DFT results

At the r²SCAN level, PdGe₂Te₄(0001) surface in R3̄m shows a workfunction of 4.79 eV.
At the r²SCAN level, the (100) surface of CaLa2PtGe2 in C2/m shows a workfunction of 2.42 eV.
According to r²SCAN+rVV10, the (001) surface of NbPSe in Immm has a workfunction of 5.24 eV.
According to GGA-PBE, CaAl₄(112) surface in I4/mmm has a workfunction of 3.92 eV.
According to r²SCAN, the (112) surface of SrAuSi in I-4m2 has a workfunction of 3.37 eV.
According to r²SCAN, La₃Ta₂N₆(105) surface in I4/mmm has a workfunction of 3.63 eV.
According to GGA-PBE, YAl₂Ge₂(101̄2) surface in P3̄m1 has a workfunction of 4.16 eV.
At the r²SCAN+rVV10 level, the (010) surface of BaGa in Cmcm shows a workfunction of 2.25 eV.
According to r²SCAN, the (001) surface of La2PdAu in P21/m has a workfunction of 2.58 eV.
According to GGA-PBE, LiPt₃(111) surface in Pm3̄m has a workfunction of 4.93 eV.
According to r²SCAN, Dy₃Ag₄Ge₄(011) surface in Immm has a workfunction of 3.81 eV.
At the r²SCAN level, LiRuGe(010) surface in Cmcm shows a workfunction of 2.98 eV.
According to r²SCAN, Mg₅Pd₄Pt₂Hg(110) surface in P4mm has a workfunction of 4.10 eV.
According to r²SCAN+rVV10, ZrAsTe(011) surface in Immm has a workfunction of 5.12 eV.
According to GGA-PBE, the (211) surface of ThBi in Pm-3m has a workfunction of 3.56 eV.
At the r²SCAN+rVV10 level, BaSr₂Pt₃(130) surface in Cmcm shows a workfunction of 2.08 eV.
At the r²SCAN level, LuNiSi₃(111) surface in Cmmm (no spin) shows a workfunction of 4.11 eV.
At the r²SCAN level, BaPr₃Ni₄(001) surface in P2₁/m (no spin) shows a workfunction of 2.11 eV.
According to GGA-PBE, the (101̄1) face of thorium diboride (ThB₂) in P6/mmm has a workfunction of 3.03 eV.
At the r²SCAN+rVV10 level, Mo₂Ga₃B₂(010) surface in Cmmm shows a workfunction of 4.33 eV.
At the GGA-PBE level, PaRu(211) surface in Pm3̄m shows a workfunction of 3.44 eV.
At the GGA-PBE level, La₃Y(110) surface in Pm3̄m shows a workfunction of 3.01 eV.
At the r²SCAN+rVV10 level, Hf₉Pb₂C₈(0001) surface in R3̄m shows a workfunction of 4.83 eV.
According to r²SCAN, Pr₃Al₄Si₆(101̄3) surface in P3̄m1 has a workfunction of 3.54 eV.